Q: What does r2SCAN give for AlO8RbSe2 [P-1, #2]?
A: The density is 3.51 g/cm^3, the formation energy ΔEcp relative to the most competing phases is 82 meV per atom and the cohesive energy (E_coh) is 4.10 eV/atom.

Task: estimate the r2SCAN result for LiO4Tc [P2/c, #13] (spin-unpolarized).
Answer: density 4.25 g/cm^3 and cohesive energy (E_coh) 4.90 eV/atom